Within MS1, orthorhombic AsScTe in Pnma (remark: doubtful: it includes the strain energy of another functional's geometry) is found to have a formation energy per atom of -1.1 eV per atom.